Calculated properties

* monoclinic HfO2(001) on amorphous SiO2, O atom (bonded to 2 Si at 1.61 Å with an angle of 158°; 2.6 Å from the defect's centre; 2.7 Å into the amorphous SiO2 from the interface) at interstitial H (charge -1; 3.1 Å into the amorphous SiO2 from the interface) in a stack: PBEsol ΔSCF on HSE06 geometries (remark: atoms' shifts narrowly missed their lab check; one small model of the interface; includes this model's interface dipole) core-level O 1s binding-energy shift (relative to the mean line inside the monoclinic HfO2 without the defect) 1.37 eV, initial-state part of the O 1s shift (relative to the mean line inside the monoclinic HfO2 without the defect) -0.15 eV, final-state (screening) part of the O 1s shift (relative to the mean line inside the monoclinic HfO2 without the defect) 1.52 eV